According to SOGGA, Nb3O2N in P4/mmm, no. 123 has a density of states within about 0.4 eV of the Fermi level of 0.244 states/eV per atom and an energy of mixing from NbO and NbN in the Pm-3m structure of -101.8 meV/atom.